Computed values

crystal & symmetry & theory & result \\
\hline
Sc$_{5}$Se$_{4}$ & I4/m & r2SCAN & electrons per atom (filled shells, Sc 3d) 2.0; band centre from the Fermi level (filled shells, Sc 3d) -2.28 eV; electrons per atom (filled shells, Se 4p) 4.7; band centre from the Fermi level (filled shells, Se 4p) -4.84 eV \\
Al$_{2}$CaN$_{6}$Si$_{2}$Sr & P1 & HSE06 & theoretical band gap 4.6 eV \\
Fe$_{2}$Mg$_{3}$O$_{7}$ & Cmc2$_{1}$ & r2SCAN+U & net magnetic moment 0.0 μB/atom \\
Ni$_{5}$SiY$_{3}$ & Imma & r2SCAN & interband ε2 (0.5 eV) 76; interband ε2 (0.75 eV) 54; interband ε2 (1 eV) 36; interband ε2 (1.25 eV) 27; interband ε2 (1.5 eV) 25; interband ε2 (2 eV) 17 \\
CCl$_{5}$Pr$_{3}$ & C2/c & r2SCAN+rVV10 & bulk over shear modulus 2.33; longitudinal sound speed 3.76 km/s; transverse sound speed 1.97 km/s; mean sound speed 2.20 km/s; Debye temperature 221 K; minimum lattice thermal conductivity 0.49 W/(m K) \\
Ba2Pd3As & Pmm2 & r2SCAN & theoretical band gap 0.0 eV \\
Rh$_{5}$SnY$_{2}$Zn$_{2}$ & P4/mbm & r2SCAN & permittivity at 633 nm (ε1) -3.6; permittivity at 633 nm (ε2) 17 \\
Ba$_{4}$In$_{2}$O & P2$_{1}$/m & r2SCAN & theoretical band gap 0.0 eV \\